Simulation summary

the transition state in the aqueous cleavage of the Ti-O bond of TiF3-OTi(OH)3 (a cluster model of TiO2) by acid hydrolysis with H3O⁺, 3 further explicit waters, etchant at 1 mol/L, hydrolysis; at this point: Ti-O breaks
functional: ωB97M-V/SMD//B3LYP-D4
Ti–O(leaving group) Wiberg bond index: 0.04
net atomic charge of the titanium centre from intrinsic atomic orbitals: 1.68 e
leaving-oxygen IAO charge: -0.76 e

TS3 for Ti–O cleavage by HCl in the TiO₂ cluster model TiF₃-OTi(OH)₃ in aqueous solution, 3 further explicit waters, etchant at 1 mol/L, its parts already together, a path on which the metal first binds the new group; at this point: Ti-O breaks
functional: ωB97M-V/SMD//B3LYP-D4
Ti–O(leaving group) Wiberg bond index: 0.03
net atomic charge of the titanium centre from intrinsic atomic orbitals: 1.53 e
leaving-oxygen IAO charge: -0.76 e

TS2 of the aqueous Ti(OH)₃-OTi(OH)₃ + Cl⁻ reaction (Ti–O cleavage, cluster model of TiO₂), 3 further explicit waters, etchant at 1 mol/L, a path on which the metal first binds the new group; at this point: Ti-O breaks
functional: ωB97M-V/SMD//B3LYP-D4
Ti–O(leaving group) Wiberg bond index: 0.10
net atomic charge of the titanium centre from intrinsic atomic orbitals: 1.33 e
leaving-oxygen IAO charge: -0.79 e

IM2 (aqueous Ti–O cleavage by HF₂⁻, TiF₃-OTi(OH)₃ cluster model of TiO₂), 3 further explicit waters, etchant at 1 mol/L, a path on which the metal first binds the new group; at this point: with the bond whole and a new group other than water on the metal
functional: ωB97M-V/SMD//B3LYP-D4
Ti–O(leaving group) Wiberg bond index: 0.60
net atomic charge of the titanium centre from intrinsic atomic orbitals: 1.63 e
leaving-oxygen IAO charge: -0.73 e

first intermediate in the aqueous cleavage of the Ti-O bond of Ti(OH)3-OTi(OH)3 (a cluster model of TiO2) by HF with H3O⁺, 3 further explicit waters, etchant at 1 mol/L, its parts already together, a path on which the metal first binds the new group; at this point: with the bond whole and a new group other than water on the metal
functional: ωB97M-V/SMD//B3LYP-D4
Ti–O(leaving group) Wiberg bond index: 0.95
net atomic charge of the titanium centre from intrinsic atomic orbitals: 1.53 e
leaving-oxygen IAO charge: -0.69 e
new-bond Ti–F Wiberg index: 0.76

the second transition state in the aqueous cleavage of the Ti-O bond of Ti(OH)3-OTi(OH)3 (a cluster model of TiO2) by H2PO4⁻, 3 further explicit waters, etchant at 1 mol/L, a path on which the metal first binds the new group; at this point: Ti-O forms
functional: ωB97M-V/SMD//B3LYP-D4
Ti–O(leaving group) Wiberg bond index: 0.92
net atomic charge of the titanium centre from intrinsic atomic orbitals: 1.48 e
leaving-oxygen IAO charge: -0.73 e
Wiberg bond index of the forming Ti–O bond: 0.05

second TS of aqueous Ti–O bond scission by the HF/H₃O⁺ pair in Ti(OH)₂F-OTi(OH)₃ (a molecular model of TiO₂), 3 further explicit waters, etchant at 1 mol/L, its parts already together, a path on which the metal first binds the new group; at this point: H transfer
functional: ωB97M-V/SMD//B3LYP-D4
Ti–O(leaving group) Wiberg bond index: 0.53
net atomic charge of the titanium centre from intrinsic atomic orbitals: 1.58 e
leaving-oxygen IAO charge: -0.78 e

fourth transition state in the aqueous cleavage of the Ti-O bond of Ti(OH)3-OTi(OH)3 (a cluster model of TiO2) by H2PO4⁻, 3 further explicit waters, etchant at 1 mol/L, a path on which the metal first binds the new group; at this point: Ti-O breaks
functional: ωB97M-V/SMD//B3LYP-D4
Ti–O(leaving group) Wiberg bond index: 0.32
net atomic charge of the titanium centre from intrinsic atomic orbitals: 1.50 e
leaving-oxygen IAO charge: -0.79 e

TS2 structure on the Ti–O cleavage pathway of Ti(OH)₂F-OTi(OH)₃ (a molecular model of TiO₂) reacting with HCl in water, 3 further explicit waters, etchant at 1 mol/L, its parts already together, a path on which the metal first binds the new group; at this point: H transfer
functional: ωB97M-V/SMD//B3LYP-D4
Ti–O(leaving group) Wiberg bond index: 0.48
net atomic charge of the titanium centre from intrinsic atomic orbitals: 1.37 e
leaving-oxygen IAO charge: -0.78 e

transition state in the aqueous cleavage of the Ti-O bond of TiF3-OTi(OH)3 (a cluster model of TiO2) by OH⁻, 3 further explicit waters, etchant at 1 mol/L, hydrolysis; at this point: Ti-O breaks
functional: ωB97M-V/SMD//B3LYP-D4
Ti–O(leaving group) Wiberg bond index: 0.04
net atomic charge of the titanium centre from intrinsic atomic orbitals: 1.57 e
leaving-oxygen IAO charge: -0.81 e

third transition state in the aqueous cleavage of the Ti-O bond of Ti(OH)3-OSi(OH)3 (a cluster model of a silicate of Ti) by F⁻, 3 further explicit waters, etchant at 1 mol/L, a path on which the metal first binds the new group; at this point: Ti-O breaks
functional: ωB97M-V/SMD//B3LYP-D4
Ti–O(leaving group) Wiberg bond index: 0.08
net atomic charge of the titanium centre from intrinsic atomic orbitals: 1.48 e
leaving-oxygen IAO charge: -0.92 e

second TS of aqueous Ti–O bond scission by the HF/H₃O⁺ pair in TiF₃-OTi(OH)₃ (a molecular model of TiO₂), 3 further explicit waters, etchant at 1 mol/L, its parts already together, a path on which the metal first binds the new group; at this point: Ti-O breaks
functional: ωB97M-V/SMD//B3LYP-D4
Ti–O(leaving group) Wiberg bond index: 0.06
net atomic charge of the titanium centre from intrinsic atomic orbitals: 1.67 e
leaving-oxygen IAO charge: -0.55 e